Simulation summary

Q: What does r2SCAN with hybrid band edges give for a-Si₀.₆In₀.₄O₁.₈ on 4H-SiC (remark: a learned potential made the glass)?
A: The valence band discontinuity (barrier for holes from 4H-SiC into Si₀.₆In₀.₄O₁.₈) is 3.191 eV.

Task: estimate the r2SCAN with hybrid band edges result for a-La₀.₉Si₀.₁O₁.₁₃N₀.₂₈ on GaN (remark: a learned potential made the glass).
Answer: valence band discontinuity (barrier for holes from GaN into La₀.₉Si₀.₁O₁.₁₃N₀.₂₈) -0.572 eV

Q: What does r2SCAN+rVV10 with HSE06 band edges give for single-layer Bi₂Se₃ supported on Ti₂CCl₂ (remark: this method failed a lab check: a barrier's change between two contacts, against spectra)?
A: The p-SBH is 1.538 eV.

Q: What does r2SCAN with HSE06 band edges give for a-Al₂O₃ with a crystalline Nb₃Ti overlayer (remark: a learned potential made the glass; doubtful)?
A: The p-SBH is 4.447 eV.

Q: What does r2SCAN with HSE06 band edges give for a-SiO₂ with a Hf₃Al overlayer (remark: a learned potential made the glass; doubtful)?
A: The p-SBH is 5.326 eV.

Task: estimate the r2SCAN with hybrid band edges result for a-Hf₀.₇Ge₀.₃O₂ on GaN (remark: a learned potential made the glass).
Answer: valence band discontinuity (barrier for holes from GaN into Hf₀.₇Ge₀.₃O₂) 1.042 eV

Q: What does r2SCAN with HSE06 band edges give for a-HfSiO₄ with a crystalline HfNbN₂ overlayer, interfacial oxygen 4.5 nm⁻² (remark: a learned potential made the glass; doubtful)?
A: The p-SBH is 4.055 eV.

Q: What does r2SCAN+rVV10 with HSE06 band edges give for the HfSiS(001)/Bi₄Si₃O₁₂(100) interface (remark: this method failed a lab check: a barrier's change between two metals on one substrate)?
A: The p-SBH is 2.84 eV.